First-principles data

r2SCAN+rVV10 run on YPdSb (yttrium palladium antimonide) in F-43m, no. 216, (110) surface plane finished: γ_surf = 1.44 J m⁻²
r2SCAN+rVV10 run on LiCdSb (lithium cadmium antimonide) in F-43m, no. 216, (211) surface plane finished: γ_surf = 0.66 J m⁻²